Formula	Space group	System	Functional	Remark	Shortest Ni–Ni distance [Å]	Minimum Ni–Si nearest-neighbor distance [Å]	Shortest Si–Si distance [Å]
NiSi	No. 62	vacancies created by randomly removing Ni atoms, 6.2 per 100 lattice sites, or 12% of the Ni sites	PBEsol	a cell changed shape, which a film might not allow	2.52	2.21	2.41